Simulation summary

crystal & symmetry & case & functional & result \\
\hline
Mg$_3$HfIr$_8$ & P3m1, trigonal & - & PBEsol & volume 16.1 Å³ per atom \\
Au$_3$Cu$_4$In$_2$ & C2/m, monoclinic & on the lattice of Au3Ag4In2 & HSE06 & calculated band gap 0.00 eV \\